DFT results

zirconium sulfide Zr₂S₃ (space group P3̄1c), neutral vacancy on the Zr sublattice (VZr) (site 1 of 3), 40-atom supercell
functional: GGA-PBEsol
average DOS within approximately ±0.4 eV of the Fermi level: 0.368 states/eV per atom

indium cobalt fluoride InCoF₆ (space group R3̄)
functional: GGA-PBEsol
average DOS within approximately ±0.4 eV of the Fermi level: 0.485 states/eV per atom
spin polarization near EF: -96.50 %
largest local magnetic moment (spin contribution): 3.086 Bohr magnetons

Y3PdAg2 (space group P-3m1)
functional: optPBE-vdW
average DOS within approximately ±0.4 eV of the Fermi level: 0.740 states/eV per atom

Ca3PtZn8 (space group R-3m), neutral Ca vacancy (20-fold site), 48-atom cell
functional: r²SCAN+SOC
average DOS within approximately ±0.4 eV of the Fermi level: 0.418 states/eV per atom